Computed values

amorphous HfO2 with 6.7 OH/nm², trichloro(cyclopentadienyl)hafnium adsorbed on a full inhibitor layer of (dimethylamino)trimethylsilane (bound by SiMe3(NMe2) + H* → SiC3H9* + C2H7N; 2.5 per nm²), 1.19 nm² surface unit cell / transition-state theory on HSE06-D3(BJ)//r2SCAN+rVV10 (remark: not checked against measurements; one patch of a glass that a learned potential made; with estimated vibrations) / Arrhenius activation energy of molecular desorption at 250 °C: 0.82 eV / base-10 logarithm of the rate constant for desorption of the intact molecule in s⁻¹ at 150 °C: 7.9 / base-10 logarithm of the rate constant for desorption of the intact molecule in s⁻¹ at 250 °C: 9.8 / base-10 logarithm of the rate constant for desorption of the intact molecule in s⁻¹ at 350 °C: 11.1
clean TiN(100), (3-aminopropyl)triethoxysilane adsorbed, 1.16 nm² surface unit cell / transition-state theory on r2SCAN+rVV10 (remark: not checked against measurements; crowded by its periodic images) / Arrhenius activation energy of molecular desorption at 250 °C: 2.92 eV / log10 of the pre-exponential factor for molecular desorption in s⁻¹ at 250 °C: 22.8 / base-10 logarithm of the rate constant for desorption of the intact molecule in s⁻¹ at 150 °C: -12.0 / base-10 logarithm of the rate constant for desorption of the intact molecule in s⁻¹ at 250 °C: -5.3 / base-10 logarithm of the rate constant for desorption of the intact molecule in s⁻¹ at 350 °C: -0.8 / base-10 logarithm of the rate constant for desorption of the intact molecule in s⁻¹ at 450 °C: 2.4
amorphous SiO2 with 4.1 OH per nm², tetrakis(dimethylamido)titanium adsorbed on a full inhibitor layer of bis(dimethylamino)dimethylsilane (bound by SiMe2(NMe2)2 + H* → SiC4H12N* + C2H7N; 2.1 per nm²), less one molecule per cell,, 1.45 nm² cell / transition-state theory on optB88-vdW//r2SCAN+rVV10 (remark: not checked against measurements; one patch of a glass that a learned potential made; the reference layer relaxed to a lower form; the slab has a lower form; with estimated vibrations) / Arrhenius activation energy of molecular desorption at 250 °C: 0.91 eV / base-10 logarithm of the rate constant for desorption of the intact molecule in s⁻¹ at 150 °C: 7.9 / base-10 logarithm of the rate constant for desorption of the intact molecule in s⁻¹ at 250 °C: 10.0 / base-10 logarithm of the rate constant for desorption of the intact molecule in s⁻¹ at 350 °C: 11.4
amorphous Si3N4, surface groups: 4.3 NH2/nm² + 4.3 NH/nm², MoCl5 adsorbed on a full inhibitor layer of benzoic acid (bound by PhCOOH + NH2* → C7H5O2* + NH3; 4.3 per nm²), 1.16 nm² surface unit cell / transition-state theory on optB88-vdW//r2SCAN+rVV10 (remark: not checked against measurements; one patch of a glass that a learned potential made; the slab has a lower form; with estimated vibrations) / Arrhenius activation energy of molecular desorption at 400 °C: 0.68 eV / base-10 logarithm of the rate constant for desorption of the intact molecule in s⁻¹ at 250 °C: 10.0 / base-10 logarithm of the rate constant for desorption of the intact molecule in s⁻¹ at 400 °C: 11.5 / base-10 logarithm of the rate constant for desorption of the intact molecule in s⁻¹ at 550 °C: 12.4